First-principles data

formula  space group  system  theory  softest optical mode frequency at q = 0 (negative if unstable) [cm-1]
Sb3As  R-3m  +1.5% biaxial strain in the (0001) plane  LDA  48.08